HSE06 on r2SCAN geometries predicts that an O atom (bonded to 2 In and 1 Ga; 3.27 Å from the defect) at interstitial H (charge +1; as a hydroxyl; nearest metals Ga at 2.4 Å, Ga at 2.6 Å, In at 2.7 Å, In at 2.8 Å and Ga at 2.9 Å) in melt-quenched amorphous InGaZnO4 (quench rate 270 K/ps) (remark: such values missed their lab check; a learned potential made the glass) has a NQCC C_Q for ¹⁷O of 5.96 MHz.